## polar orthorhombic (Pca21) HfO2 with In on 6.25% of the cation sites and compensating vacancies on 1.56% of the O sites, stress-free, one quasi-random Hf30In2O63 cell
r2SCAN meta-GGA results
remark: not checked against measurements
Hill average of the bulk modulus, KH: 218 GPa
polycrystalline shear modulus in the Hill approximation: 109 GPa

## polar Pca2₁ HfO2 with cation-site Y and anion-site F fractions of 12.5% and 6.25% respectively, relaxed lattice parameters and positions (zero stress), one Hf28Y4O60F4 SQS, no configurational averaging
DFT (PBEsol) results
remark: not checked against measurements
Hill average of the bulk modulus, KH: 212 GPa
polycrystalline shear modulus in the Hill approximation: 103 GPa